DFT results

We ran PBEsol on rhombohedral WTi3C4 (R-3m) (biaxial ε_∥ = +0.8%, (10-10) plane) and found that its mean density of states in a window of roughly ±0.2 eV centred on E_F is 0.271 states/eV per atom, its total energy per atom referenced to zero strain is 2.397 meV/atom and its average in-plane normal stress (+ tensile, − compressive) is 4.920 GPa. We ran LDA on WNi (R-3m) and found that its mean density of states in a window of roughly ±0.2 eV centred on E_F is 1.050 states/eV per atom and its avg. Fermi velocity v_F is 4.432 10⁵ m/s. We ran rSCAN on tetragonal MoPdGe (P4/nmm) and found that its mean density of states in a window of roughly ±0.2 eV centred on E_F is 0.617 states/eV per atom. We ran LDA on hexagonal MnVN2Br2 (P-6m2) and found that its mean density of states in a window of roughly ±0.2 eV centred on E_F is 0.569 states/eV per atom, its near-E_F spin polarization is 26.87 % and its largest local spin magnetic moment μ_spin is 4.096 μ_B. We ran PBE on monoclinic Sb2RuAlO6 (C2/m) and found that its mean density of states in a window of roughly ±0.2 eV centred on E_F is 0.349 states/eV per atom, its near-E_F spin polarization is -20.05 % and its largest local spin magnetic moment μ_spin is 0.398 μ_B. We ran PBE on orthorhombic Mg2Cd (Cmcm) (uniaxial strain ∥ [010]: +2.4%) and found that its mean density of states in a window of roughly ±0.2 eV centred on E_F is 0.337 states/eV per atom, its total energy per atom referenced to zero strain is 2.403 meV/atom and its σ (uniaxial, tension positive) is 1.375 GPa. We ran LDA (VWN) on rock-salt CdSe (uniaxial strain ∥ [111]: +3.6%) (remark: doubtful) and found that its mean density of states in a window of roughly ±0.2 eV centred on E_F is 0.242 states/eV per atom. When Cu (biaxial ε_∥ = +2%, (001) plane) is calculated with PBEsol (remark: doubtful: the differences between the cells may be largely numerical noise or rounding), the mean density of states in a window of roughly ±0.2 eV centred on E_F is 0.299 states/eV per atom. When rhombohedral TiWN2 (R-3m) (pressurized to 6 GPa) is calculated with PBEsol, the mean density of states in a window of roughly ±0.2 eV centred on E_F is 0.503 states/eV per atom and the avg. Fermi velocity v_F is 6.238 10⁵ m/s. When orthorhombic GeTeS4 (Cmmm) is calculated with WC, the mean density of states in a window of roughly ±0.2 eV centred on E_F is 0.336 states/eV per atom. We ran r2SCAN on orthorhombic TaW2MoC4 (Amm2) (constrained to the TaW2MoN4 lattice) and found that its mean density of states in a window of roughly ±0.2 eV centred on E_F is 0.336 states/eV per atom. We ran LDA on RuWCN (Pmm2) (on the lattice of TaWCN) and found that its mean density of states in a window of roughly ±0.2 eV centred on E_F is 0.883 states/eV per atom and its avg. Fermi velocity v_F is 2.776 10⁵ m/s. We ran PBEsol on hexagonal Hf3Ni (P63/mmc) (pressurized to 5 GPa) and found that its mean density of states in a window of roughly ±0.2 eV centred on E_F is 1.073 states/eV per atom. When hexagonal Fe7Ru (P-6m2) (pressurized to 4 GPa) is calculated with SCAN (remark: doubtful), the mean density of states in a window of roughly ±0.2 eV centred on E_F is 1.032 states/eV per atom. We ran PBEsol on NaCl-type LaO and found that its mean density of states in a window of roughly ±0.2 eV centred on E_F is 0.487 states/eV per atom and its avg. Fermi velocity v_F is 7.209 10⁵ m/s. When In2O2Te (I4/mmm) is calculated with rSCAN, the mean density of states in a window of roughly ±0.2 eV centred on E_F is 0.179 states/eV per atom.